La$_{2}$VTe$_{4}$ (Pnma, orthorhombic) by r2SCAN+rVV10 => mean atomic volume 31 Å^3/atom